splitting of chemisorbed AlH3F into adsorbed AlH2F and a hydrogen adatom on Al-terminated RuAl(100)
functional: harmonic transition-state theory on optB88-vdW//rev-vdW-DF2
remark: the same calculation in rev-vdW-DF2 missed its lab check on barriers
log10 of the rate constant of the forward reaction in s⁻¹ at 200 °C: 4.4
log10 of the rate constant of the forward reaction in s⁻¹ at 300 °C: 6.1
log10 of the rate constant of the forward reaction in s⁻¹ at 400 °C: 7.3
log10 of the reverse rate constant in s⁻¹ at 300 °C, per site at unit coverages: 9.8

CN-covered Ir(211), surface cell area 1.09 nm²
functional: rev-vdW-DF2
mean energy of formation per adspecies at a surface density of 9.1 nm⁻², relative to CH4(g), NH3(g) and H2(g): 2.38 eV
mean energy of formation per adspecies at a surface density of 11.0 nm⁻², relative to CH4(g), NH3(g) and H2(g): 2.61 eV

O-deficient, Zn-doped monoclinic ZrO2 (P21/c), 3.12% of cation sites holding Zn and 1.56% of O sites empty for charge neutrality, fully relaxed, single Zr31ZnO63 SQS
functional: r2SCAN+rVV10
mean Born effective charge on Zn atoms: 2.48 e
mean Born effective charge on Zr atoms: 5.28 e
mean Born effective charge on O atoms: -2.64 e

Ge–N bond-breaking step in wet etching of surface-oxidized germanium nitride by aqueous H2O2 (Ge(OH)3-NHGe(OH)3 cluster, no O–O scission), 3 additional explicit H₂O, etchant at 1 mol L⁻¹, associative reaction path
functional: LC-ωPBE-D3(BJ)/SMD//B3LYP-D4
remark: this method missed its lab check; the change with temperature is unreliable
log10(k_Eyring/s⁻¹) per bond at 80 °C with 1 mol/L etchant: 2.2

gas-phase dissociative electron attachment e⁻ + Zr(OMe)3 → Zr(OMe)2⁻ + OCH3
functional: r2SCAN-D4//ωB97X-D3(BJ)
remark: not checked against measurements
thermodynamic threshold (T = 0 K): 4.49 eV

wurtzite gallium nitride [P6_3mc], native nitrogen interstitial, ground-state structure at each charge state q
functional: DFT-r2SCAN
remark: not checked against measurements
lowest eigenvalue of the elastic dipole tensor in charge state 0 (positive for lattice expansion): 10.2 eV
intermediate eigenvalue of the elastic dipole tensor in charge state 0 (positive for lattice expansion): 11.9 eV
P1 in the 0 charge state (elastic dipole principal values ordered P1 ≥ P2 ≥ P3, positive for dilatation of the crystal): 22.3 eV

H-free a-SiO_xC_y with 9 at.% C (cell composition Si42C10O64), reaction Si-O + HCl → Si-Cl + H-O of one molecule with one Si-O bond, one bond chosen for a low TS, 1.7 Å long, coordination 3 O + 1 C at the attacked Si and 2 Si at the leaving O, angle at that O 125°
functional: r2SCAN+rVV10
remark: not checked against measurements; the glass is a bond-switching model
energy of the pre-reaction complex relative to the gas-phase molecule and the bare glass: -0.49 eV

gas-phase reaction AlH3(NMe3) + NH3 → AlH2(NH2)(NMe3) + H2
functional: r2SCAN-D4//PBE0-D3(BJ)
remark: not checked against measurements
ΔH_298K for the reaction: -70.1 kJ mol⁻¹

diamond-cubic germanium [Fd-3m], substitutional yttrium, BTE-RTA, T = 300 K, off-centre Y with q = -1, n_def = 1 × 10^20 cm^-3, phonon–electron scattering omitted
functional: PBEsol (partly with r2SCAN force constants) + T-matrix and Boltzmann transport
remark: the same calculation in r2SCAN missed its lab check on dopants that give free carriers; from a small supercell, whose images affect the defect strongly; the host's gap nearly or wholly closes in this functional; rough, as an atom is too loosely held to be harmonic; rough, as it relaxed to another structure than r2SCAN's; that move may be an artifact of one k-point; rough, as its distortion may be an artifact of one k-point
frequency up to which the spectral thermal conductivity integrates to 50% of κ_lat: 0.70 THz
MFP at the 50% point of the phonon thermal conductivity accumulation function: 320 nm

low-density non-crystalline InGaZnO4 (mass density 5.53 g/cm³), Ga atom (neighbours O at 1.84, 1.89, 2.03 and 2.09 Å; H at 1.62 Å; nearest metal Zn at 2.80 Å; 1.62 Å from the defect) at interstitial H (charge -1; as H on metal; nearest metals Ga at 1.6 Å, Zn at 2.0 Å, Ga at 2.6 Å, Zn at 3.1 Å and In at 3.2 Å)
functional: HSE06 on r2SCAN geometries
remark: such values missed their lab check; a learned potential made the glass; usually not the lowest form at this charge
⁷¹Ga C_Q: 22.8 MHz
EFG tensor asymmetry: 0.86

gas-phase dissociative ionization e⁻ + SiMe3(nPr) → SiMe3 + nPr⁺ (rearranged) + 2 e⁻
functional: CCSD(T)//ωB97X-D3(BJ)
remark: not checked against measurements
thermodynamic threshold (T = 0 K): 11.10 eV

MoO2Br2 + Si2H6 → MoH(O)2Br + SiH3SiH2Br (gas-phase ligand exchange)
functional: PBE0-D3(BJ)//ωB97X-D3(BJ)
remark: not checked against measurements
298 K reaction enthalpy: 51.2 kJ mol⁻¹

the reaction RuCl2(CO)3* → RuCl2(CO)2* + CO* on Ru(0001)
functional: harmonic transition-state theory on r2SCAN+rVV10//rev-vdW-DF2
remark: the same calculation in rev-vdW-DF2 missed its lab check on barriers; it probably has a faster way to split; further bonds break past the saddle
log10 of the rate constant of the forward reaction in s⁻¹ at 200 °C: 11.0
log10 of the rate constant of the forward reaction in s⁻¹ at 300 °C: 11.3
log10 of the rate constant of the forward reaction in s⁻¹ at 400 °C: 11.5
log10 of the reverse rate constant in s⁻¹ at 300 °C, per site at unit coverages: 5.2
log10 of the fraction of gas-phase collisions with the surface that lead to reaction at 300 °C: 0.0

monoclinic HfO2 [P21/c], interstitial Ti, net spin 0 μB at charge +2 and 1 μB at charge +1
functional: DFT-r2SCAN
remark: the spin is unsure; a lower electronic state was found; the host also self-traps holes; such barriers missed their lab check, and real ones can be far lower
hole capture barrier Eb (classical, CCD, initial charge state q = +1): 2.02 eV
Eb (Marcus), hole capture, q = +1: 1.94 eV

the gas-phase dissociation Mg(OH)(OiPr)⁺ → Mg(OiPr)⁺ (rearranged) + OH
functional: ωB97M-V//ωB97X-D3(BJ)
remark: not checked against measurements
dissociation energy at 0 K: 2.80 eV

cobalt disilicide (CoSi2) [Fm-3m], solute Ni atoms, chemical-potential range limited by precipitation of the pure elements or by vacancies forming spontaneously, without other compounds as competing phases
functional: optB86b-vdW on r2SCAN geometries
remark: the same calculation in r2SCAN missed its lab check; this route is in doubt
activation energy for Co-vacancy-mediated diffusion at equilibrium under Co-rich conditions, referenced to the most stable site: 5.30 eV
equilibrium activation energy for diffusion by the Si vacancy mechanism, relative to its most stable site (Co-rich limit): 4.04 eV
equilibrium activation energy for diffusion by the Co vacancy mechanism, relative to its most stable site (Si-rich limit): 3.27 eV
activation energy for Si-vacancy-mediated diffusion at equilibrium under Si-rich conditions, referenced to the most stable site: 6.04 eV

Si–N bond-breaking step in wet etching of silicon nitride by aqueous HF in the presence of H3O⁺ (Si(OH)-NH at one corner of a Si4(NH)6 cage cluster, H at the others), 1 M pre-complexed etchant, +3 explicit H2O, direct reaction, no adduct formed
functional: ωB97M-V/SMD//B3LYP-D4
remark: this method missed its lab check
G(reactant complex) − G(separated reactants) at 25 °C: -28.2 kJ mol⁻¹
transition-state free energy relative to infinitely separated reactants at 25 °C (Si–F bond forms as Si–N bond breaks): -16.7 kJ mol⁻¹
relative Gibbs energy of the post-reaction complex (25 °C, separated reactants as zero): -153.5 kJ mol⁻¹

hydroxylated α-quartz SiO2(0001) (9.7 geminal silanols/nm²), etch step (*O)SiF3 + HBr(g) → *OH + SiBrF3(g) (HBr breaking the last Si-O back bond; once the site has reacted with 1 HF), 1.44 nm² surface cell
functional: r2SCAN+rVV10
remark: this method missed its lab check on barriers
activation energy from the adsorbed state: 1.52 eV
ΔETS vs. isolated reactants: 1.26 eV
transition-state energy relative to the adsorbed products: 1.33 eV
effective barrier (largest energy rise from an earlier to a later state along the pathway, including desorption): 1.52 eV

silicon carbide (SiC) [P6_3mc], (4,3) SF on the (0001) plane, 6H polytype, Zhdanov notation read towards the Si face, fault repeat distance 48 Å
functional: TASK on r2SCAN geometries
remark: not checked against measurements
calculated bandgap of the fault-free crystal: 2.718 eV

[MnF3(H2O)3]⁻ + F⁻ = [MnF4(H2O)2]²⁻ + H2O (aqueous)
functional: ωB97M-V/SMD//B3LYP-D4 with 12 explicit outer waters
remark: this method missed its lab check; the method's mean absolute error on like measurements is 1.8 log units
binding constant expressed as log10 K at 25 °C: -0.5
standard reaction free energy ΔG° at 25 °C: 2.6 kJ mol⁻¹

gas-phase negative ion formation via e⁻ + MoCl2Br3 → MoClBr3 + Cl⁻
functional: r2SCAN-D4//ωB97X-D3(BJ)
remark: not checked against measurements
thermodynamic threshold (T = 0 K): -1.56 eV

bond scission in a free As(SH)3 molecule to form As(SH)2 and SH
functional: r2SCAN-D4//ωB97X-D3(BJ)
remark: not checked against measurements
D_0: 2.37 eV

CoZrP [Pnma], crystal structure from r2SCAN, cell edges b, a, c in order of increasing length
functional: DFT-r2SCAN
ballistic conductance per unit area across the (111) plane: 0.0671 ×10¹⁵ S/m²

(2×1)-reconstructed Si(100) surface with each dimer atom capped by a single F, etch step (*Si)2SiF2 + HCl(g) → (*Si)SiClF2 + *SiH (HCl breaking the Si-Si back bond; once the site has reacted with 1 F2), 1.18 nm² surface cell
functional: RPBE//r2SCAN+rVV10
remark: not checked against measurements
pre-reaction adsorption energy (negative = favorable): 0.21 eV
reaction energy from separated reactants to product: -0.19 eV